Calculated properties

Crystal  Symmetry  System  experiment  Functional  Phonon-limited resistivity at 300 K [μΩ cm]
Hf3TaN4  Pmm2  +0.75% uniaxial strain along [100]  -  PBEsol  18.3
Ga1 N1 Y3  Pm$\bar{3}$m  uniaxial strain ε = +0.8% along [001]  -  r2SCAN  27.6
Al4 Nb1  R$\bar{3}$m  -  -  PBEsol  15.5
ordered Ti$_{2}$CSi$_{0.5}$Sn$_{0.5}$  P$\bar{6}$m2  -  -  r2SCAN  21.1
Ag4 Al5 Cu1  P$\bar{6}$m2  -  -  PBEsol  10.4
In1 Mg1 Zr2  Cmmm  -  -  PBEsol  20.2
C3 Ti4  Cmmm  -  -  r2SCAN  25.7
Cu1 Ga2 Ti1  P4/mmm  -  -  r2SCAN  12.7
Au1 Ba1 Ga1 Sr1  R3m  lattice parameters set to BaSrIrGa values  -  r2SCAN  125.8
Mo$_{2}$C (dimolybdenum carbide)  P$\bar{3}$1m  -  Mo2C (phase not stated): resistivity = 71 μΩ cm  PBEsol  41.0
Al1 Ga1 Hf1  Imma  -  -  r2SCAN  27.3
Al2 C4 Ti5 V1  P3m1  -  -  r2SCAN  32.9
AlB2-type titanium diboride  P6/mmm  -  resistivity = 7 μΩ cm  r2SCAN  6.8
Au1 Cu1 Sc1  Cmcm  -  -  PBEsol  14.8
Ti3Pt2Ga  P4/mmm  -  -  PBEsol  26.7
Zr2AuAl3  R-3m  -  -  PBEsol  48.4